Simulation summary

When the iridium (111) surface with a quarter of its top-layer atoms replaced by palladium is calculated with r²SCAN+rVV10 (remark: the added element's arrangement is assumed), the d-band centre of top-layer Ir relative to the Fermi level is -2.21 eV and the d-band centre of top-layer Pd relative to the Fermi level is -2.71 eV.
When a single pseudomorphic atomic layer of Ir on Ru(0001) is calculated with r²SCAN+rVV10 (remark: the added element's arrangement is assumed), the d-band centre of top-layer Ir relative to the Fermi level is -2.33 eV.